Calculations on the neutral helium interstitial (He_i) in orthorhombic Ta13Mo3 [Amm2, no. 38] (Ta-rich limit, 32-atom supercell) with DFT (r2SCAN) yield a formation enthalpy of 3.5 eV.

Calculations on the (100) surface of tetragonal WAl [P4/nmm, no. 129] (film thickness 13.0 Å) with hybrid DFT (HSE06) yield a density of states within about 0.2 eV of the Fermi energy of 0.398 states/eV per atom.

Calculations on the (100) surface of tetragonal Pd7CuAs2 [I4/mmm, no. 139] (film thickness 4.0 Å) with HSEsol (remark: doubtful) yield a work function Φ of 4.8 eV.

With DFT-PBEsol, we obtain for the neutral hydrogen interstitial (H_i) in triclinic Ga4Al4P7As [P1, no. 1] (periodic cell with 32 atoms) (remark: doubtful) a total magnetization of the cell of 0.170 μ_B and a largest atomic spin magnetic moment of 0.007 μ_B.

Calculations on the (100) surface of tetragonal CoAgAl [I4mm, no. 107] (film thickness 8.7 Å) with DFT-PBEsol yield a density of states within about 0.2 eV of the Fermi energy of 0.703 states/eV per atom, a spin polarization near E_F of -40.16 % and a largest atomic spin magnetic moment of 1.551 μ_B.

With hybrid DFT (HSE06), we obtain for the (100) surface of BaCaCdPAs [Cmc21] (8.7 Å film) an E_vac − E_VBM of 4.0 eV.

With PET-OMat-S (machine-learned potential), we obtain for a zinc-for-palladium substitution (Zn_Pd) (next to 4 Pd and 8 Pt) in monoclinic IrPt4Pd3 [C2/m, no. 12] (substituted fraction x = 1/12) a substitutional energy of -1.2 eV.

With DFT-PBEsol, we obtain for Sn4SbP2 [R-3m] (remark: without LO-TO splitting) a maximum zone-center phonon frequency (no LO-TO splitting) of 209 cm-1.

With PET-OMat-S+D3(BJ) (machine-learned potential), we obtain for a neutral bismuth vacancy (V_Bi) (next to 6 Te) in trigonal Bi2Sb4S2Te7 [P3m1, no. 156] (45-atom supercell, referenced to the pure elements) a formation enthalpy of 2.0 eV.

With v2-sregTM, we obtain for the (110) surface of MgLaYAl [F-43m] (5.3 Å film) a work function Φ of 3.3 eV.

With TASK, we obtain for the (100) surface of tetragonal NbSiSb [P4/nmm, no. 129] (film thickness 7.3 Å) a work function Φ of 3.9 eV.

With DFT (r2SCAN), we obtain for a silicon-for-germanium substitution (Si_Ge) in hexagonal Ti5Ge3 [P6_3/mcm, no. 193] (substituted fraction x = 1/12) a cell parameter a of 7.539 angstrom, a c lattice constant of 5.192 angstrom, an average distance from the dopant site to its 11 nearest neighbors of 2.731 angstrom and a per-atom volume change ΔV/V_0 of -0.359 %.

With DFT-PBEsol, we obtain for the (100) surface of tetragonal Co2NiAl [I-4m2, no. 119] (film thickness 9.1 Å) a density of states within about 0.2 eV of the Fermi energy of 1.130 states/eV per atom, a spin polarization near E_F of -61.42 % and a largest atomic spin magnetic moment of 1.727 μ_B.

With hybrid DFT (HSE06), we obtain for Se substituting for Br in a sheet of LaBrI2 (1 in 8) an electron affinity χ of 5.2 eV.

With r2SCAN+D3(BJ), we obtain for triclinic InHS [P-1, no. 2] a cell parameter a of 3.871 angstrom, a lattice constant b of 3.873 angstrom and a c lattice constant of 10.33 angstrom.

Calculations on the (010) surface of monoclinic FeCr2S4 [C2/m, no. 12] (film thickness 4.7 Å) with DFT (r2SCAN) (remark: doubtful) yield a work function Φ of 5.3 eV.